V-doped 2H-MoS2 (P63/mmc, 12.5% of Mo sites substituted, 2.3×10²¹ cm⁻³), bulk layered material, ordered neutral dopants, lattice constants fixed at pristine r2SCAN+rVV10 values, SOC neglected by r2SCAN on r2SCAN+rVV10 geometries (remark: not checked against measurements) -> average energy above the valence band maximum of the V d level in the conduction band 1.64 eV, energy above the valence band edge of the bottom of the conduction-band V d level 0.990 eV, highest energy of the V d manifold in the CB relative to the VB edge 2.26 eV, electron occupancy of the resonant V d level in the CB 0.0 %, projection of the conduction-band V d level onto the V atom 38 %